monoclinic In2GaSnSe6 (space group C2/c)
functional: r2SCAN+rVV10
per-atom electron population of the occupied In(5s) states: 1.0
occupied In 5s band centre relative to EF: -6.57 eV
per-atom electron population of the occupied In(5p) states: 1.6
per-atom electron population of the occupied Ga(4s) states: 1.0
occupied Ga 4s band centre relative to EF: -7.75 eV
per-atom electron population of the occupied Ga(4p) states: 1.7

orthorhombic LaNi12B6 (space group Cmc2_1)
functional: DFT (r2SCAN)
per-atom electron population of the occupied La(5d) states: 2.1
occupied La 5d band centre relative to EF: -3.16 eV
per-atom electron population of the occupied La(4f) states: 0.2
occupied La 4f band centre relative to EF: -2.18 eV
per-atom electron population of the occupied Ni(3d) states: 8.8
occupied Ni 3d band centre relative to EF: -2.40 eV